With rev-vdW-DF2, we obtain for SiOC(CH$_{3}$)(CHC(CH$_{3}$)(O))(a) fragmentation to acac(a) + Si(a) on (211)-oriented rhodium (acac: acetylacetonate) a breaking O-Si bond distance at the TS of 2.91 angstrom, an absolute value of the transition-state imaginary frequency, frozen slab of 47 cm⁻¹, a net Bader charge of the adsorbate at the transition state of 0.18 e and a zero-point energy contribution to the forward activation barrier of -0.03 eV.